DFT results

Calculations on Ba2IrS (space group P21/m) with r²SCAN+rVV10 yield an electronic density of states at the Fermi level N(E_F) of 0.23 per eV per atom. Calculations on rhombohedral Sr2IrCu (space group R3m, #160) with r²SCAN+rVV10 yield an electronic density of states at the Fermi level N(E_F) of 0.51 per eV per atom. Calculations on Zr6CuZn (space group Pm-3) with r2SCAN meta-GGA yield an electronic density of states at the Fermi level N(E_F) of 1.06 per eV per atom. Calculations on ZrNb2Si2 (space group P4/mbm) with r2SCAN meta-GGA yield an electronic density of states at the Fermi level N(E_F) of 0.26 per eV per atom. Calculations on rhombohedral Fe3AlC (space group R-3m, #166) with r2SCAN meta-GGA yield an electronic density of states at the Fermi level N(E_F) of 0.64 per eV per atom. With r2SCAN meta-GGA, we obtain for Mg2Rh2P (space group P4/mbm) an electronic density of states at the Fermi level N(E_F) of 0.40 per eV per atom. Calculations on tetragonal Sc5IrGa2 (space group I4/mcm, #140) with r2SCAN meta-GGA yield an electronic density of states at the Fermi level N(E_F) of 0.67 per eV per atom. With r2SCAN meta-GGA, we obtain for monoclinic Li2UZr2S6 (space group C2/m, #12) an electronic density of states at the Fermi level N(E_F) of 0.35 per eV per atom.